PBEsol on HSE06 geometries gives K on Zn's site in wurtzite ZnO in P63mc (charge 0, spin 1/2, about Cs symmetry, nucleus: K with 5 O at 2.39 to 3.16 Å, part of the defect, 2.39 Å from the atom with the most spin) (remark: another electronic state than HSE06's; the isotropic part lacks core polarization) an isotropic ³⁹K hyperfine coupling a of -0.81 MHz and a b for ³⁹K (A∥ = a + 2b) of 1.70 MHz. HSE06 hybrid DFT gives a pair made of a Mg-on-Si substitution and an interstitial K atom in alpha-quartz silicon dioxide (charge 0, spin 1/2, about C1 symmetry, nucleus: K with 9 O at 2.43 to 3.07 Å and 1 Mg at 2.78 Å, part of the defect, 4.28 Å from the atom with the most spin) (remark: HSE06, which gave the structure, may spread the hole too far; the isotropic part lacks core polarization) an isotropic ³⁹K hyperfine coupling a of 2.22 MHz and a b for ³⁹K (A∥ = a + 2b) of 0.84 MHz.